Calculated properties

Crystal; Case; Functional; Remark; Result
RuCl2(CO)3(ads) → RuCl2(CO)2(ads) + CO(ads) on Ru(0001); -; rev-vdW-DF2; this method puts whole depositions too far uphill; reaction energy at infinite separation of the adsorbed species -0.64 eV
elementary step *HfNCl → *HfN + *Cl over Hf/N-terminated HfN(100); -; RPBE//rev-vdW-DF2; "this method puts whole depositions too far uphill; the program warned about an electronic state"; reaction energy at infinite separation of the adsorbed species 0.26 eV
decomposition of surface-bound W(CO) to W* and CO* on Si-terminated tetragonal WSi2 (112); -; rev-vdW-DF2; this method puts whole depositions too far uphill; reaction energy at infinite separation of the adsorbed species 1.33 eV
surface reaction Ta(CH3)2_ads + H_ads → Ta(CH3)_ads + CH4_ads on Si-terminated TaSi2(10-12); -; RPBE//rev-vdW-DF2; this method puts whole depositions too far uphill; reaction energy at infinite separation of the adsorbed species -0.73 eV
clean (110) surface of molybdenum; reaction NH3 → NH2* + H*, supercell area of 1.12 nm²; rev-vdW-DF2//r2SCAN+rVV10; not checked against measurements; adsorbed-product state energy with respect to the isolated reactants (with annealing of the surface) -1.98 eV
NH2/NH3-terminated AlN(0001), with NH2 on 3/4 and NH3 on 1/4 of the topmost Al atoms; reaction MoCl5 → MoCl4(NH)* + Cl* (in which its Mo-Cl bond parts, with what it took from the surface in brackets), supercell area of 1.00 nm²; r2SCAN+rVV10; "not checked against measurements; other bonds change too; the polar slab has an unscreened field"; adsorbed-product state energy with respect to the isolated reactants (with annealing of the surface) -2.83 eV
Cu2O(100) slab with 5.6 bridge-bonded OH per nm² (native Cu oxide model); "reaction C3H9OSi* + H2O → C3H10OSi + OH* at a full inhibitor layer of (dimethylamino)trimethylsilane (bound by SiMe3(NMe2) + H* → SiC3H9* + C2H7N; 2.8 per nm²), supercell area of 1.43 nm²"; optB88-vdW//r2SCAN+rVV10; r2SCAN+rVV10 missed its lab check on layers' densities and losses; E(separated products) − E(separated reactants) 0.42 eV
non-crystalline SiO2 with 4.1 surface OH groups per square nanometer; reaction Ru(chd)(CO)3 → Ru(chd)(CO)2* + CO (Ru(chd)(CO)3 = tricarbonyl(1,3-cyclohexadiene)ruthenium), supercell area of 1.45 nm²; HSE06-D3(BJ)//r2SCAN+rVV10; "not checked against measurements; one patch of a glass that a learned potential made; the slab has a lower form"; "ΔE, separated reactants → adsorbed products 0.62 eV; E(separated products) − E(separated reactants) 0.76 eV; desorption energy of the gaseous by-product 0.14 eV"
hydroxylated m-ZrO2(-111), bridging OH coverage 4.5 nm⁻²; reaction MoCl5 → MoCl4* + Cl*, supercell area of 1.33 nm²; HSE06-D3(BJ)//r2SCAN+rVV10; "not checked against measurements; other bonds change too"; ΔE, separated reactants → adsorbed products -4.10 eV
cyclo[CCCH(O)CHCHCH]* → CHCHCHCCCHO* on Rh(211); -; rev-vdW-DF2; not checked against measurements; reaction energy at infinite separation of the adsorbed species -0.16 eV
clean (100)-oriented TiN surface; "reaction [C4H9S]* + W(CO)6 → [C4H9S]W(CO)5* + CO at a full inhibitor layer of butanethiol (bound by BuSH → C4H9S* + ½ H2; 5.6 per nm²), less one molecule per cell,, supercell area of 1.78 nm²"; rev-vdW-DF2//r2SCAN+rVV10; "not checked against measurements; other bonds change too; the reference layer relaxed to a lower form"; ΔE, separated reactants → adsorbed products 2.06 eV
a-Si3N4 with 4.3 NH2/nm² and 4.3 NH/nm²; "reaction N-H* + HfCl4 → N-HfCl3* + HCl at a full inhibitor layer of benzotriazole (bound by benzotriazole + NH2* → C6H4N3* + NH3; 3.4 per nm²), less one molecule per cell,, supercell area of 1.16 nm²"; ωB97M-V//r2SCAN+rVV10; "not checked against measurements; its edge-sharing tetrahedra may be unusually reactive; one patch of a glass that a learned potential made; the slab has a lower form"; E(separated products) − E(separated reactants) 0.08 eV
reaction Si3H8* + Br* → SiH3SiH2SiH2* + HBr* on Si-terminated ZrSi2(021) (axes c < a < b); -; rev-vdW-DF2; "not checked against measurements; a pose with a barely broken bond is lower"; reaction energy at infinite separation of the adsorbed species 0.61 eV
non-crystalline HfO2 with 6.7 surface OH groups per square nanometer; "reaction APTES → C9H22NO3Si* + H* (by N-H scission; APTES = (3-aminopropyl)triethoxysilane), supercell area of 1.19 nm²"; ωB97M-V//r2SCAN+rVV10; "not checked against measurements; one patch of a glass that a learned potential made"; adsorbed-product state energy with respect to the isolated reactants (with annealing of the surface) -1.23 eV
chlorine transfer from adsorbed MoOCl2 to the Si-terminated (10-11) surface of hexagonal MoSi2 to form adsorbed MoOCl; -; RPBE//rev-vdW-DF2; this method puts whole depositions too far uphill; reaction energy at infinite separation of the adsorbed species 0.12 eV
non-crystalline Ta2O5 with 4.7 surface OH groups per square nanometer; "reaction O-H* + MoO2Cl2 → O-MoO2Cl* + HCl at a full inhibitor layer of bis(dimethylamino)dimethylsilane (bound by SiMe2(NMe2)2 + H* → SiC4H12N* + C2H7N; 3.1 per nm²), supercell area of 1.27 nm²"; rev-vdW-DF2//r2SCAN+rVV10; "not checked against measurements; one patch of a glass that a learned potential made; the slab has a lower form"; ΔE, separated reactants → adsorbed products 0.68 eV
fluorinated β-Ga2O3(010) with 11.6×10¹⁴ F/cm²; ligand transfer F* + Al(CH3)3 → CH3* + AlF(CH3)2, which hands CH3 to a top Ga atom (originally bonded to 3 F and 2 O), cell area 1.37 nm²; r2SCAN+rVV10; "not checked against measurements; the surface is metastable, as it has a lower form"; "energy of reaction between the separated reactants and the separated products -1.12 eV; reaction energy to the adsorbed products, referenced to the separated reactants, excluding desorption -2.93 eV; product desorption energy 1.81 eV"
GeS2 (amorphous); reaction Ge-S + HF → Ge-F + H-S of one molecule with one Ge-S bond, representative scissile bond of 2.27 Å, attacked Ge center 4-fold coordinated by S, departing S 2-fold by Ge with a bond angle of 82°; PBE0-D3(BJ) on r2SCAN+rVV10 geometries; "the same calculation in r2SCAN+rVV10 missed its lab check on reaction energies; a learned potential made the glass"; energy change on reaction, starting from the free gas and the gas-free glass (negative when favoured) -0.06 eV
CH3NC* ⟶ CH2NC* + H* at the Ni-terminated (100) facet of δ-phase Ni2Si (lattice constants b < a < c); -; rev-vdW-DF2; not checked against measurements; reaction energy at infinite separation of the adsorbed species 0.57 eV
hydrogenated amorphous silicon carbonitride (SiCN:H) with 21% H (modelled as Si46N32C26H28); reaction Si-N + HF → Si-F + H-N of one molecule with one Si-N bond, lowest found in a search over such bonds; r2SCAN+rVV10; "this method missed its lab check on reaction energies; the glass is a bond-switching model; this glass's gap and easiest reactions may be those of defects"; energy change on reaction, starting from the free gas and the gas-free glass (negative when favoured) -2.20 eV
elementary step CH3CH2CH3* → CH3CH2CH2* + H* on the Si-terminated (210) surface of TiSi (cell with b < c < a); -; optB88-vdW//rev-vdW-DF2; not checked against measurements; reaction energy at infinite separation of the adsorbed species 0.52 eV
the reaction CH2CHC* + O* → CHCHC* + OH* on Ir(211); -; RPBE//rev-vdW-DF2; not checked against measurements; reaction energy at infinite separation of the adsorbed species -0.30 eV
otherwise clean Si0.5Ge0.5(001)(2×1) of an unrelaxed epilayer lattice-locked to silicon, −2.0% biaxial strain; "reaction PH2* → PH* + H* (decomposition of an adsorbed fragment; the group's H moves to a surface Si atom that is two bonds from its site, and its P atom bonds to a surface Ge atom that is two bonds from its site) at the two atoms of one dimer (Si-PH2 and Si-H), surface supercell of 2.36 nm²"; r2SCAN+rVV10; "not checked against measurements; one random arrangement of the alloy; the reference surface relaxed to a lower form"; ΔE to the best-site product found -0.36 eV
H abstraction from SiHN(C(CH3)(NCH3))(CH3)* by the Si-terminated CoSi2(111) surface to give SiN(C(CH3)(NCH3))(CH3)* and H*; -; r2SCAN+rVV10//rev-vdW-DF2; not checked against measurements; reaction energy at infinite separation of the adsorbed species -0.60 eV
reaction Al(hfac)(CH3)* → Al(hfac)* + CH3* on Cu(111); hfac: hexafluoroacetylacetonate; optB88-vdW//rev-vdW-DF2; this method puts whole depositions too far uphill; reaction energy at infinite separation of the adsorbed species 0.89 eV
reaction CoCp2* → Co(Cp)* + (Cp)* on Al/Co-terminated CoAl(110); -; optB88-vdW//rev-vdW-DF2; "this method puts whole depositions too far uphill; the program warned about an electronic state"; reaction energy at infinite separation of the adsorbed species -1.52 eV
Al(111) + 5.4 Cl nm⁻² (terrace); etch step *AlCl + *Cl → AlCl2(g) (the Al is an adatom, and takes Cl from the terrace), cell area 1.10 nm²; rev-vdW-DF2//r2SCAN+rVV10; "not checked against measurements; another form of the site takes a further ligand with no barrier"; ΔE_rxn before desorption of the products -0.43 eV
bare Pt(111); "reaction [C4H9S]* + HfCl4 → Cl* + [C4H9S]HfCl3 at a full inhibitor layer of butanethiol (bound by BuSH → C4H9S* + ½ H2; 5.4 per nm²), 1.67 nm² cell"; optB88-vdW//r2SCAN+rVV10; "not checked against measurements; the separated products may be too high"; E(separated products) − E(separated reactants) 1.85 eV
elementary step CH2CO* + * → CHCO* + H* on Co(0001); -; RPBE//rev-vdW-DF2; not checked against measurements; reaction energy at infinite separation of the adsorbed species -0.46 eV
amorphous AlF3; ligand transfer F* + Hhfac → hfac* + HF, which hands hfac to a top Al atom (originally bonded to 5 F), 1.39 nm² cell; RPBE//r2SCAN+rVV10; "not checked against measurements; one site of one small amorphous model; the product has a lower form"; "energy of reaction between the separated reactants and the separated products 1.34 eV; product desorption energy 0.23 eV"
elementary step Ta(CH2)* → Ta* + CH2* on the Al-terminated Al3Ta(110) slab; -; rev-vdW-DF2; this method puts whole depositions too far uphill; reaction energy at infinite separation of the adsorbed species 0.68 eV
Al(Me-amd)I* → AlI* + Me-amd* on the Al/Rh-terminated RhAl(110) surface; Me-amd: N,N'-dimethylacetamidinate; rev-vdW-DF2; "this method puts whole depositions too far uphill; a pose with a barely broken bond is lower"; reaction energy at infinite separation of the adsorbed species 0.56 eV